- adsorbed SiCl<sub>2</sub> on Sc–Si-terminated ScSi(010) (lattice constants ordered c < a < b): optB88-vdW//rev-vdW-DF2 (remark: the same calculation in rev-vdW-DF2 missed its lab check) adsorption energy, with more negative values meaning stronger binding -3.29 eV, energy of formation from HCl(g), SiH<sub>4</sub>(g) and H<sub>2</sub>(g) -3.54 eV
- amorphous TiO2 with 4.1 OH per nm², reaction [C2H3O2]* + HfCl4 → Cl* + [C2H3O2]HfCl3* at a full inhibitor layer of acetic acid (bound by AcOH + OH* → C2H3O2* + H2O; 4.1 per nm²), less one molecule per cell,, 1.46 nm² cell: rev-vdW-DF2//r²SCAN+rVV10 (remark: not checked against measurements; one patch of a glass that a learned potential made) ΔE<sub>TS</sub> (vs. separated reactants) -0.17 eV, E<sub>TS</sub> − E<sub>IS</sub>, with the adsorbed state as initial state (IS) 0.84 eV, energy of the adsorbed products relative to the separated reactants -1.22 eV
- Ga_Hf point defect close to the interface of amorphous HfO<sub>2</sub> on amorphous InGaZn<sub>4</sub>O<sub>7</sub>, a-HfO<sub>2</sub> side, 3.8 Å from interface 1, site with 7 O nearest neighbors: DFT (r2SCAN) (remark: one site in one model; includes a wider rearrangement of the stack; not converged with the cell's size; its depth differs with its charge; the same calculation in HSE06 missed its lab check) effective U for charge state 0 -0.33 eV
- otherwise hydrogen-covered silicon (001)-(2×1) surface with SB steps in the nonrebonded configuration, reaction SiHCl3(g) → SiCl3* + H* (dissociative adsorption) at two neighbouring atoms of a step's edge (bare Si and bare Si), 4.73 nm² supercell: transition-state theory on HSE06-D3(BJ)//r²SCAN+rVV10 (remark: r2SCAN+rVV10 missed its lab check on barriers; a spin crossing wasn't calculated; its electronic state is in doubt) log₁₀ of the first-order rate constant for reaction from the adsorbed state, in s⁻¹, at 800 °C 10.5, log₁₀ of the first-order rate constant for reaction from the adsorbed state, in s⁻¹, at 1000 °C 10.8
- TiCl(NH<sub>2</sub>) + Cl⁻ channel of DEA to gaseous TiCl<sub>2</sub>(NH<sub>2</sub>): PBE0-D3(BJ)//ωB97X-D3(BJ) (remark: not checked against measurements) minimum energy thermochemically required for the reaction at 0 K 1.28 eV
- isolated neutral Fe–In diatomic system, lowest state found, E(AB) − E(A) − E(B): scalar-relativistic LDA (remark: not checked against measurements) interatomic potential at 2.2 Å -2.000 eV, interatomic potential at 2.4 Å -2.462 eV
- C<sub>2</sub>H<sub>2</sub> on Rh(211): detailed balance with unit sticking on r²SCAN+rVV10//rev-vdW-DF2 (remark: the same calculation in rev-vdW-DF2 missed its lab check on binding energies; the slab's lower magnetic state isn't used) log10 of the desorption rate constant in s⁻¹ at 200 °C -19.7, log10 of the desorption rate constant in s⁻¹ at 300 °C -13.3, log10 of the desorption rate constant in s⁻¹ at 400 °C -8.8
- splitting of CH<sub>2</sub>NH<sub>2</sub>* into CH<sub>2</sub>* + NH<sub>2</sub>* on the mixed aluminum/cobalt-terminated CoAl(110) surface: optB88-vdW//rev-vdW-DF2 (remark: not checked against measurements) ΔE<sub>rxn</sub> (species adsorbed separately) -0.29 eV